First-principles data

intermetallic Sr₂PtZn₃Ga₄ [No. 115] was studied in MS-B86bl, where its volume per atom equals 20 Å³/atom.

Measurements on unstrained Cu2ZnSiTe4 (tetragonal, I-42m) find a band gap of 1.47 eV. Within r2SCAN, stannite-type Cu₂ZnSiTe₄ (+1.5% biaxial strain in the (110) plane) is found to have a calculated energy gap of 0.3 eV.

the cesium rubidium magnesium iodide CsRbMgI₄ [No. 65] was studied in r2SCAN, where its energy relative to the I4mm ordering equals -0.090 meV per atom.

the vanadium oxide V₄O₉ [No. 62] was studied in rev-vdW-DF2, where its density of states within about 0.4 eV of the Fermi energy equals 0.271 states/eV per atom, its spin polarization near E_F equals 49.43 % and its max. atomic spin moment m_s equals 1.072 μ_B.

Within evGW0@r2SCAN, BaCaAg2As2 [P-3m1] (+1.5% uniaxial strain along [11-20]) is found to have a calculated energy gap of 0.3 eV.

Within MS-B86bl, Sc3Ge4 [Cmcm] (remark: doubtful: it includes the strain energy of another functional's geometry) is found to have a formation energy from the elements of -0.7 eV/atom.

Within AM05, the rubidium gold nickel fluoride Rb₂AuNiF₆ [No. 225] is found to have a density of states within about 0.2 eV of the Fermi energy of 0.133 states/eV per atom, a spin polarization near E_F of 90.27 % and a max. atomic spin moment m_s of 1.052 μ_B.

Within GW (G₀W₀@PBEsol), C₂N₂S₃ [No. 62] (at 4 GPa) is found to have a calculated min. direct gap of 4.246 eV.

CrRu3 [Imm2] was studied in WC, where its density of states within about 0.2 eV of the Fermi energy equals 1.000 states/eV per atom and its average band velocity magnitude at E_F equals 4.047 10⁵ m/s.

Zn₃AsCl₃ [No. 6] was studied in LDA, where its calculated energy gap equals 0.9 eV.

LaScAl4 [Pmma] was studied in SCAN, where its density of states within about 0.4 eV of the Fermi energy equals 0.521 states/eV per atom.

intermetallic Fe₆CoPt₂Ni [No. 99] (at 5 GPa) was studied in r2SCAN, where its total magnetic moment per atom equals 2.1 μB/atom.